Computed values

When the reaction Ge-H* + MoO2Cl2 → Ge-Cl* + MoHO2Cl (ligand's swap with surface hydrogen) on Ge(100)-(2×1):H, one H per surface dimer atom (slab model with a 1.28 nm² lateral cell) is calculated with transition-state theory on RPBE//r2SCAN+rVV10 (remark: not checked against measurements; the products lie above the transition state), the base-10 logarithm of the per-site rate (s⁻¹, per free site) of barrier crossing from the gas at 1 Torr and 100 °C is -17.8, the base-10 logarithm of the per-site rate (s⁻¹, per free site) of barrier crossing from the gas at 1 Torr and 200 °C is -13.9, the base-10 logarithm of the per-site rate (s⁻¹, per free site) of barrier crossing from the gas at 1 Torr and 300 °C is -11.3 and the base-10 logarithm of the per-site rate (s⁻¹, per free site) of barrier crossing from the gas at 1 Torr and 400 °C is -9.5.
We ran PBE0-D3(BJ)//ωB97X-D3(BJ) on the gas-phase reaction H2O + Si(O)(OSiH3)2 → Si(OH)2(OSiH3)2 (second reactant: a molecular model of a silanone, which is an Si=O; surface modeled: silica) (remark: not checked against measurements) and found that its enthalpy change of the reaction at 298 K is -298.0 kJ/mol.
We ran HSE06 (partly with r2SCAN force constants) + T-matrix and Boltzmann transport on Ti replacing Zn (Ti_Zn) in ZnInGaO4 (R3m, No. 160) (ordered structure, +2 charge state, defect concentration 1×10²⁰ cm⁻³, 300 K, RTA, electron-phonon scattering neglected) (remark: the same calculation in r2SCAN missed its lab check on dopants that give free carriers; the defect's scattering is probably a little low; the real, disordered material conducts heat much less well) and found that its ν at 50% cumulative κL is 1.6 THz and its phonon mean free path ℓ at which the normalised accumulated κ is 50% is 210 nm.
When the perovskite compound BaTiO3 ((111) film clamped to the lattice of SrRuO3, space group R3m, pseudocubic axes a ≤ b ≤ c) is calculated with PBEsol (remark: the same calculation in PBEsol on the r2SCAN+rVV10 structure missed its lab check), the clamped-ion permittivity ε∞,a is 6.26, the ε^∞_bb is 6.26 and the c-axis electronic dielectric constant is 6.28.
We ran r2SCAN on the H–C complex (H_i–C_S) in molybdenite (MoS2) (P6_3/mmc, No. 194) (2H polytype, at the measured lattice, charge -1, C3v symmetry, local vibrational mode: the 2nd highest of 5, a bend or wag of H across its bond to C, 2-fold degenerate) and found that its wave number within the harmonic approximation is 847 cm⁻¹ and its harmonic wavenumber ν̃ with the defect's carbon-12 atom replaced by carbon-13 is 843 cm⁻¹.
When SnCl4 adsorbed on the hydroxylated anatase TiO2 (001) surface (4.7 terminal OH nm⁻²) (molecularly adsorbed at 0.78 per nm²) is calculated with r2SCAN+rVV10 (remark: the real surface's reconstruction is left out), the net Bader charge of the adsorbate is -0.05 e and the adsorption-induced vacuum level shift is 0.72 eV.
We ran RPBE ΔSCF on r2SCAN+rVV10 geometries on an O atom (bonded to C, and to Al of the surface) of intact adsorbed HCOOH on bare NiAl(110) (coverage 1.08 per nm²) (remark: its lab check passed, but had no case like this) and found that its O 1s binding energy (referenced to the Fermi level, calibrated to one measured line) is 530.64 eV.
When the reaction H2O(g) → O(surface) + H2(g) on O-covered Pt(111) at a coverage of 30.0 O atoms/nm², starting from the clean surface (periodic surface cell, 0.80 nm² in area) is calculated with rev-vdW-DF2//r2SCAN+rVV10 (remark: r2SCAN+rVV10 missed its lab check; a rebuilt layer, which a real surface needn't reach; r2SCAN+rVV10's magnetism here may be an artefact), the coverage-averaged reaction energy, 0 → this coverage is 1.57 eV.
We ran CCSD(T)//ωB97X-D3(BJ) on gaseous SiHEt3 (name: triethylsilane) (remark: not checked against measurements) and found that its ionisation energy (vertical) is 10.03 eV and its IE_ad is 9.04 eV.
When the Si–N complex (Si_Hf–N_O) in baddeleyite-type HfO2 (charge 0, spin 1/2, on the O site with 4 Hf at a mean 2.20 Å, about C1 symmetry, nucleus: O with 3 Hf at 2.03 to 2.11 Å, 2.62 Å from the atom with the most spin) is calculated with r2SCAN on HSE06 geometries (remark: this charge is never the stable one; in a test radical the isotropic part was over 25% off the all-electron value), the isotropic ¹⁷O HFCC is -3.93 MHz and the anisotropic part b of the ¹⁷O hyperfine interaction (A∥ = a_iso + 2b) is -2.29 MHz.
When 4H-SiC (P63mc) doped with aluminum to 1.0×10²¹ cm⁻³ (2.08% of the carbon sites) (ordered neutral h-site dopants, 4 Si neighbors, undoped-host lattice (r2SCAN), site sym. 3m, w/o SOC) is calculated with HSE06 on r2SCAN geometries (remark: not checked against measurements; another form is close in energy, and other methods may prefer it; the valence band edge is ill-defined), the ΔE on doping, lowest split VBM level (majority spin) is -0.211 eV, the spectral weight of the lowest majority-spin VBM-derived level is 71 %, the energy of the second-lowest majority-spin VBM-derived level relative to the undoped VBM is 0.940 eV and the host VBM character of the second-lowest VBM-derived majority-spin level is 22 %.
We ran r2SCAN+rVV10 on β-Si3N4(0001) precovered with 6.0 F/nm² and 6.0 NH/nm², with 0.7 N/nm² each then replaced by 3 F (periodic surface cell, 1.50 nm² in area) (remark: a rebuilt layer, which a real surface needn't reach) and found that its mean Bader charge before modification of surface Si bonded to 1 F of the added atoms is 3.22 e, its final-state mean Bader charge of surface silicon bonded to 1 added F is 3.26 e, its initial mean bond distance to back-bonded N neighbors, intact bonds, for surface Si that takes up 1 added F is 1.737 Å and its dbb(Si–N), mean over intact back bonds, after modification, surface Si bonded to 1 added F is 1.717 Å.